{"compound": "RbY2CuS4", "space_group": "Cmcm", "system": "on the lattice of KY2CuS4", "method": "r2SCANh", "calculated smallest direct gap [eV]": 1.890}